Simulation summary

| Formula | Symmetry | Case | Functional | Remark | Result | measured |
|---|---|---|---|---|---|---|
| RhZrMg(001) surface | Pnma | 12.2 Å slab | DFT-HSE06 | - | computed E$_g$ 0.0 eV | - |
| Ta2WCu | - | (110) film, about 9 Å thick, with Ag for the outermost Cu | DFT-PBEsol | - | nearest-neighbor distance averaged over all atoms 2.676 Å; geometric thickness (center to center of the outermost atoms) 7.557 Å; nearest-neighbour separation between a substitutional atom and the host film 2.807 Å | - |
| SnGe$_{14}$C | P3m1 | neutral Sn vacancy (V$_{\mathrm{Sn}}$), periodic cell with 64 atoms | DFT-r2SCAN | - | mean radial displacement of the defect's first coordination shell (positive outward) -0.565 Å; greatest distance moved by any host atom 0.632 Å | - |
| AlB2-type niobium diboride | P6/mmm | Pt at the Nb position (Pt$_{\mathrm{Nb}}$), substitution level 1/8 | DFT-PBEsol | - | ΔE$_{sub}$ 4.1 eV | - |
| Sr2Bi2O5 | P21/m | Zn substituting for Bi (site 2 of 2), 1 in 8 | optPBE-vdW | - | net spin magnetization integrated over the cell 1 Bohr magnetons; highest spin magnetic moment among all atomic sites 0.341 Bohr magnetons | - |
| NiCaSiGe$_2$ | I4mm | - | DFT (LDA) | - | N(E) within ~0.2 eV of E$_F$ 0.329 states/eV per atom | - |
| Cs$_4$HClBr$_2$ | P2/m | neutral Br-on-Cl antisite defect (Br$_{\mathrm{Cl}}$), 32-atom supercell, elemental reference states | DFT (LDA) | doubtful: it includes the strain energy of another functional's geometry | formation energy 0.1 eV | - |
| CdSnZn2Te4 | I-4 | (100) surface, 13.0 Å film | r2SCAN+rVV10 | doubtful: the cells may differ in a second way, such as a distortion that only some of them made, so their differences needn't come from the stated change | electron affinity 4.2 eV | - |
| Zr$_2$MgN$_3$ | Pnma | - | DFT-r2SCAN | - | a-axis lattice constant 6.398 Å; b-axis lattice constant 4.531 Å; lattice constant c 9.581 Å | - |
| ZnPt$_5$Mn$_2$ | - | (100) film, thickness ≈ 8 Å, indexed as {110} in the underlying cubic cell, V substituted for the outermost Mn | BEEF-vdW | - | E$_{vac}$ − E$_F$ 4.7 eV | - |
| Zn$_3$Mg$_2$Se$_3$Te$_2$ | Cm | neutral Zn vacancy (V$_{\mathrm{Zn}}$) (site 3 of 3), 30-atom supercell, elemental reference states | DFT-PBEsol | - | formation energy 2.9 eV | - |
| FeRuSrO$_6$ | P312 | - | DFT-r2SCAN | - | a-axis lattice constant 5.011 Å; lattice constant c 5.424 Å; mass per unit volume 4.794 g/cm³; nearest-neighbor distance averaged over all atoms 1.934 Å; shortest interatomic distance d$_{min}$ 1.851 Å | - |
| BaAu4As2 | C2/m | (100) surface, 12.0 Å film | DFT-r2SCAN | - | γ$_{surf}$ 0.6 J m⁻² | - |
| Al$_2$Pd$_8$Sb(100) surface | C2/m | 19.8 Å slab | DFT-r2SCAN | - | N(E) within ~0.2 eV of E$_F$ 0.400 states/eV per atom | - |
| Heusler AlPd$_2$Hf(110) surface | - | 4.5 Å slab | DFT-r2SCAN | - | nearest-neighbor distance averaged over all atoms 2.613 Å; extent of the slab's atomic coordinates along the surface normal 2.188 Å; shortest interatomic distance d$_{min}$ 2.609 Å | - |
| fcc Ir | Fm-3m | - | MS-B86bl | - | N(E) within ~0.4 eV of E$_F$ 0.888 states/eV per atom | - |
| γ′-AlCu$_3$ | - | Ga at the Cu position (Ga$_{\mathrm{Cu}}$) (site 1 of 2), substitution level 1/24 | DFT-r2SCAN | - | a-axis lattice constant 4.192 Å; b-axis lattice constant 5.194 Å; lattice constant c 4.470 Å; avg. dopant–NN distance (12 neighbors) 2.608 Å; volume change per atom 0.982 % | - |
| Ag$_3$CrSe$_4$ | P$\bar{4}$3m | Hg at the Ag position (Hg$_{\mathrm{Ag}}$), substitution level 1/12 | DFT-r2SCAN | - | ΔE$_{sub}$ -0.4 eV | - |
| Nb$_3$ZrCN$_3$(11$\bar{2}$0) surface | P3m1 | 6.1 Å slab | DFT-HSE06 | - | N(E) within ~0.2 eV of E$_F$ 0.400 states/eV per atom | - |
| Zr5Ga3 | I4/mcm | (101) surface, 9.5 Å film | DFT-HSE06 | - | E$_{vac}$ − E$_F$ 3.7 eV | - |
| Al$_2$Ni$_2$Y(100) surface | I4/mmm | 6.0 Å slab | DFT (LDA) | doubtful | N(E) within ~0.2 eV of E$_F$ 0.776 states/eV per atom | - |
| Sn$_4$Au$_2$Pd(110) surface | C2/m | 7.8 Å slab | r2SCAN+D3(BJ)-ATM | - | N(E) within ~0.2 eV of E$_F$ 0.440 states/eV per atom | - |
| W | Pm-3n | Y substituting for W (14-fold site), 1 in 32 | DFT-HSE06 | doubtful | ΔE$_{sub}$ 3.1 eV | - |
| Rb$_3$PoH | R$\bar{3}$m | neutral Rb self-interstitial (Rb$_{\mathrm{i}}$), 35-atom supercell, elemental reference states | r2SCAN+D3(BJ)-ATM | doubtful: it includes the strain energy of another functional's geometry | formation energy 2.3 eV | - |
| Pt12GaPbAl2 | I4/mmm | - | DFT-r2SCAN | - | reflectance at 589 nm 61.62 %; optical constant n at 589 nm 4.803; imaginary refractive index (589 nm) 4.047; optical constant n at 193 nm 1.837; imaginary refractive index (193 nm) 1.763 | - |
| MoSc$_2$O$_6$ | P4$_2$/mnm | neutral Sc-on-Mo antisite defect (Sc$_{\mathrm{Mo}}$), periodic cell with 36 atoms | SOGGA | doubtful: the moment doesn't fit the electron count, so bands are partly filled on this k-mesh | net spin magnetization integrated over the cell 2.184 Bohr magnetons; highest spin magnetic moment among all atomic sites 0.349 Bohr magnetons | - |
| ZnTl$_2$I$_4$ | P2$_1$ | neutral I vacancy (V$_{\mathrm{I}}$) (site 2 of 4), 28-atom supercell, elemental reference states | DFT-HSE06 | doubtful: it includes the strain energy of another functional's geometry | formation energy 3.2 eV | - |
| manganese telluride (MnTe) | I$\bar{4}$m2 | - | DFT-PBEsol | - | highest spin magnetic moment among all atomic sites 4.117 Bohr magnetons | MnTe (NiAs type, P63/mmc): ordered moment = 5 μB (for Mn) |
| PdVTe$_4$ | Cm | sheet, 2L | r2SCAN+D3(BJ) | - | net magnetic moment μ 0.2 μB per atom | - |
| Nb$_2$TaHfC$_4$ | R3m | P at the C position (P$_{\mathrm{C}}$) (next to 3 Hf and 3 Nb), substitution level 1/16 | DFT-PBEsol | - | N(E) within ~0.4 eV of E$_F$ 0.286 states/eV per atom | - |
| Ta2Mo5 | I4/mmm | (001) surface, 11.1 Å film | DFT-r2SCAN | - | E$_{vac}$ − E$_F$ 3.9 eV | - |
| V2WSi6 | C222 | neutral V-on-Si antisite (10-fold site), 36-atom cell, from the pure elements | DFT-r2SCAN | - | formation energy 1.1 eV | - |